DFT results

Mn-doped Σ13 (431)[-111] symmetric tilt grain boundary of bcc Mo, substituting for Mo, 3.95 solute atoms per nm² by r2SCAN (remark: the functionals differ on the solute's moment) => Mn impurity moment 2.22 Bohr magnetons